Formula, System, Functional, Remark, Result
bare Mo(110), "surface Mo atom (bonded to H and 10 Mo; level with the adsorbate-free surface's top heavy atom; one of 2 alike) beside the adsorbed product of the step C5H5* → C5H4* + H* (earlier: Cp is adsorbed alone), coverage 0.89 per nm²", r2SCAN on r2SCAN+rVV10 geometries, the product may have lower forms, "ground-state q_Bader(Mo) 0.10 e; net Bader charge of the core-ionized molybdenum atom, core-hole charge included -0.34 e; initial-state Mo 3d5/2 CLS range over like atoms (max − min) 0.06 eV"
an extra Mo atom in organosilicate glass (SiCOH) with two methyl groups to three Si, "charge 0, mean over cells", DFT (r2SCAN), the glass is a bond-switching model; a saddle is unconfirmed, Bader net charge q_B of Mo at the top of the migration barrier 0.38 e; net spin moment at the transition state of migration 4 μB; nearest-neighbour distance of Mo at the migration saddle point 1.92 Å; strain energy of the glass at the transition state of migration 0.80 eV